Computed values

According to mBEEF, a sheet of MoV₂S₆ [No. 12] (number of layers: 2) has a work function Φ of 6.00 eV. At the r²SCAN level, a (010) film of TaRu (about 10 Å thick, with Co for the outermost Ru) (remark: doubtful) shows a work function Φ of 4.79 eV. According to HSE, the (1 1 0) facet of Ag₂GeTe₃ [No. 36] (13.2 Å thick layer) has a specific surface energy of 0.18 J/m². According to GGA-PBEsol, cesium dibromoiodide [No. 166] has a formation enthalpy of -1.18 eV/atom. At the r²SCAN level, the (1 0 0) facet of Al₂Fe₈Si [No. 12] (10.0 Å thick layer) shows a work function Φ of 4.07 eV. At the r²SCAN level, Ga₂Al₄Sr [No. 25] shows a mean nearest-neighbour (NN) distance of aluminum for a coordination number of 3 of 2.582 angstrom. At the PET-OMat-S (machine-learned potential) level, GaZn₂CaSi [No. 119] shows a second-order elastic constant C44 of 7.84 GPa, a Voigt-Reuss-Hill Poisson ratio ν_VRH of 0.374, a polycrystalline P-wave velocity of 4.010 km/s, a polycrystalline transverse sound velocity of 1.798 km/s and a Debye temperature from elastic constants of 226.3 K. At the HSE level, substitutional Ge on the O site (Ge_O) (4-fold site) in barium zirconate [No. 140] (substitution level 1/24) shows a lattice parameter a of 6.040 angstrom, a c of 8.394 angstrom, a ⟨dNN⟩ (dopant site, 2-fold coordination) of 2.527 angstrom and a change in average atomic volume of 3.916 %. At the GGA-PBEsol level, substitutional Ge on the Si site (Ge_Si) (site 4 of 4) in PdPt₂IrSi₄ [No. 6] (25% Ge doping) shows an electronic DOS in a window of about ±0.4 eV centered on the Fermi energy of 0.240 states/eV per atom. At the GGA-PBEsol level, the (1 0 1) facet of Al₄Fe₅Si [No. 123] (11.0 Å thick layer) shows a ⟨dNN⟩ of 2.411 angstrom, a film thickness (nucleus to nucleus) of 10.52 angstrom and a shortest interatomic distance d_min of 2.344 angstrom. At the r²SCAN level, the (100) surface of Ta3NbV [C2/m] (19.8 Å film) shows a work function Φ of 3.66 eV. At the vdW-DF3-opt2 level, the (1 0 0) facet of ordered Mg₀.₇₅Zn₀.₂₅O [No. 129] (6.0 Å thick layer) shows a VBM depth below vacuum of 4.88 eV. At the r²SCAN level, substitutional Al on the Si site (Al_Si) in Cu₂LaGeSi [No. 107] (substitution level 1/5) shows a substitutional energy of 0.48 eV. According to r²SCAN, the (112̄0) facet of ruthenium monoboride [No. 187] (8.5 Å thick layer) has an electronic DOS in a window of about ±0.2 eV centered on the Fermi energy of 0.412 states/eV per atom. At the r2SCAN+D3(BJ) level, the (11-20) surface of Au3Ag2In4 [P3m1] (6.7 Å film) shows a work function Φ of 4.31 eV. At the HSE level, Hg substituting for In in Cs2RbInI4 [P2/m] (1 in 4) shows a lattice parameter a of 9.166 angstrom, a unit-cell parameter b of 5.317 angstrom, a c of 9.194 angstrom, a ⟨dNN⟩ (dopant site, 6-fold coordination) of 3.504 angstrom and a change in average atomic volume of -0.985 %. According to GGA-PBEsol, neutral interstitial O (Oᵢ) in europium dicarbide [No. 139] (C-rich limit, 24-atom supercell) has a formation enthalpy of -1.82 eV. At the rev-vdW-DF2 level, substitutional La on the Ba site (La_Ba) in Ag₆BaP₂ [No. 123] (substitution level 1/4) shows an electronic DOS in a window of about ±0.4 eV centered on the Fermi energy of 0.331 states/eV per atom. At the r²SCAN level, TaVSi [P-62m] shows an electronic DOS in a window of about ±0.4 eV centered on the Fermi energy of 0.418 states/eV per atom, a spin polarization near EF of -23.60 % and a maximum local spin moment of 1.247 μ_B. At the PBEsol+SOC level, the (0001) facet of Pd₃V [No. 194] (4.4 Å thick layer) (remark: doubtful: it includes the strain energy of another functional's geometry) shows a specific surface energy of 1.86 J/m². According to HSE, the (1 1 0) facet of scandium monotelluride [No. 129] (11.3 Å thick layer) has an electronic DOS in a window of about ±0.2 eV centered on the Fermi energy of 0.473 states/eV per atom. According to HISS, a neutral missing As atom (v_As) in KAs₄O₆Br [No. 191] (36-atom supercell) (remark: doubtful: the run may have ended in a false, metastable or unconverged electronic or spin state) has a calculated E_LUMO − E_HOMO of 1.257 eV and a cell spin magnetic moment of 3 μ_B. At the r²SCAN level, substitutional Sc on the Sn site (Sc_Sn) (10-fold site) in Sn₃Pt₂ [No. 194] (4.17% Sc doping) shows a lattice parameter a of 4.367 angstrom, a c of 13.04 angstrom, a ⟨dNN⟩ (dopant site, 10-fold coordination) of 3.025 angstrom and a change in average atomic volume of -0.257 %. According to HSE, Ni₇Pt₃ [No. 25] (remark: doubtful: it includes the strain energy of another functional's geometry) has a formation enthalpy of -0.17 eV/atom. When Pt0.3Ni0.7 (alloy, Fm-3m) is measured, the formation enthalpy is -7.811 kJ/mol (298 K, solid solution, from solid Pt and Ni).